monoclinic AlNbO4 (space group C2/m) by PBEsol, fully quasi-harmonic -> average linear CTE at 300 K from full quasi-harmonic PBEsol calculations 3.6 ppm/K
MgTa2O3N2 (space group Cmcm) by r²SCAN -> net magnetic moment μ 0.0 Bohr magnetons per atom
trigonal Y3PaC2H4 (space group P-3m1, #164) by GGA-PBEsol -> constant-volume pressure rise per kelvin at 300 K from DFT-PBEsol 2.18 MPa/K, absolute value of the mean linear thermal expansion coefficient at 300 K (PBEsol) 6.4 ppm/K
hexagonal ordered W0.5Mo0.5Te (space group P-6, #174) by r²SCAN+rVV10 -> current spin polarisation (positive for majority spin) 0.0 %, root mean square Fermi velocity 1.33 10⁵ m/s, lowest intraband plasma frequency over all polarization directions 0.86 eV, resistivity–mean free path product 74.9 10⁻¹⁶ Ω m², ρ × λ (best axis) 55.8 10⁻¹⁶ Ω m², product of bulk resistivity and mean free path along the least favourable axis 90.5 10⁻¹⁶ Ω m²